DFT results

1. ordered Hg0.5Zn0.5O (P3m1, trigonal): r²SCAN+D4 volume 14.1 Å³/atom